DFT results

formula & symmetry & case & theory & XPS binding energy referenced to E_F [eV] & core-level binding energy shift [eV] & initial-state contribution to the binding energy shift [eV] & core-hole screening contribution to the binding energy shift [eV] \\
\hline
AlB2-type YB2 & - & Y 3d core electrons, reference: yttrium, in space group 194 & DFT-r2SCAN & 154.44 & -1.36 & -1.86 & 0.49 \\
Cr3PdN & P-4m2, #115 & N 1s core electrons, reference: TiN, in space group 225 & DFT-r2SCAN & 396.69 & -0.48 & -0.54 & 0.06 \\